DFT results

Formula  Symmetry  Case  Theory  εzz (z normal to the (0001) plane) [%]
ordered Mg₀.₆₂₅Zn₀.₃₇₅O  R3m  +0.5% equibiaxial strain in (0001)  GGA-PBE  -0.201
WMo3S8  P-6m2  -1% biaxial strain in the (0001) plane  PBE+D3(BJ)  0.344